Simulation summary

| crystal | symmetry | method | result |
|---|---|---|---|
| Al2Mg9Ba | I41/amd | r²SCAN | Mg–Al nearest-neighbor distance 2.93 Å; Ba–Mg nearest-neighbor distance 3.79 Å |
| AlAu2La8 | Imm2 | r²SCAN | La–Au nearest-neighbor distance 3.05 Å; La–La nearest-neighbor distance 3.23 Å; La–Al nearest-neighbor distance 3.24 Å |
| HfTl3Sb3Se8 | R-3m | r2SCAN+rVV10 | Hf–Se nearest-neighbor distance 2.71 Å; Sb–Se nearest-neighbor distance 2.86 Å; Tl–Se nearest-neighbor distance 3.20 Å |
| Ga2Pd2MgCa | P-3m1 | r²SCAN | Pd–Ga nearest-neighbor distance 2.53 Å; Mg–Pd nearest-neighbor distance 2.81 Å; Ca–Ga nearest-neighbor distance 3.23 Å |
| ZrAl3-type InPd3 | - | r²SCAN | Pd–Pd nearest-neighbor distance 2.79 Å; Pd–In nearest-neighbor distance 2.80 Å |
| Na2TbMoO4(PO4) | Ibca | r²SCAN | P–O nearest-neighbor distance 1.54 Å; Mo–O nearest-neighbor distance 1.76 Å; Na–O nearest-neighbor distance 2.27 Å; Tb–O nearest-neighbor distance 2.29 Å |
| In2La4O | I4/mmm | r²SCAN | La–O nearest-neighbor distance 2.46 Å; La–In nearest-neighbor distance 3.27 Å |
| Pd4YCaGe2 | P-6m2 | r²SCAN | Pd–Ge nearest-neighbor distance 2.59 Å; Y–Pd nearest-neighbor distance 2.92 Å; Ca–Pd nearest-neighbor distance 3.02 Å |
| AlPd5Sc6 | Cmmm | r²SCAN | Sc–Pd nearest-neighbor distance 2.71 Å; Sc–Al nearest-neighbor distance 2.90 Å |
| Au4Pd3Hf2 | C2/m | r²SCAN | Hf–Pd nearest-neighbor distance 2.75 Å; Au–Au nearest-neighbor distance 2.83 Å; Pd–Au nearest-neighbor distance 2.84 Å |
| AlCo6Fe5 | Immm | r²SCAN | Fe–Co nearest-neighbor distance 2.44 Å; Co–Al nearest-neighbor distance 2.48 Å |
| NaPd3H2 | Cmmm | r²SCAN | Pd–H nearest-neighbor distance 1.84 Å; Na–H nearest-neighbor distance 2.45 Å |
| LaZnTl | P63/mmc | r²SCAN | Zn–Tl nearest-neighbor distance 2.75 Å; La–Zn nearest-neighbor distance 3.40 Å |
| CaSrB12 | P4/mmm | r²SCAN | B–B nearest-neighbor distance 1.67 Å; Ca–B nearest-neighbor distance 3.05 Å; Sr–B nearest-neighbor distance 3.06 Å |
| AlIn5Cl8 | F-43m | r2SCAN+rVV10 | Al–Cl nearest-neighbor distance 2.14 Å; In–Cl nearest-neighbor distance 2.92 Å |
| UNa5Se5 | C2/m | r2SCAN+rVV10 | U–Se nearest-neighbor distance 2.73 Å; Na–Se nearest-neighbor distance 2.80 Å |
| PdYbF4 | I4/mcm | r²SCAN | Pd–F nearest-neighbor distance 2.22 Å; Yb–F nearest-neighbor distance 2.27 Å |
| PtPdV6 | Pm-3 | r²SCAN | V–V nearest-neighbor distance 2.39 Å; V–Pd nearest-neighbor distance 2.68 Å; V–Pt nearest-neighbor distance 2.68 Å |
| CuRhMg4 | P4/mmm | r²SCAN | Mg–Rh nearest-neighbor distance 2.67 Å; Mg–Cu nearest-neighbor distance 2.71 Å |
| V2Pd9Te | P4/mmm | r²SCAN | V–Pd nearest-neighbor distance 2.70 Å; Pd–Pd nearest-neighbor distance 2.73 Å; Pd–Te nearest-neighbor distance 2.77 Å |
| calcium monoselenide (CaSe) | P63/mmc | r2SCAN+rVV10 | Ca–Se nearest-neighbor distance 2.97 Å |
| LaNi3In2 | P-62m | r²SCAN | Ni–In nearest-neighbor distance 2.54 Å; Ni–Ni nearest-neighbor distance 2.55 Å; La–Ni nearest-neighbor distance 2.87 Å |
| Ag5MgCa2 | I4/mmm | r²SCAN | Ag–Ag nearest-neighbor distance 2.89 Å; Mg–Ag nearest-neighbor distance 2.89 Å; Ca–Ag nearest-neighbor distance 3.11 Å |
| TlSc2P | R-3m | r²SCAN | Sc–P nearest-neighbor distance 2.58 Å; Sc–Tl nearest-neighbor distance 3.12 Å |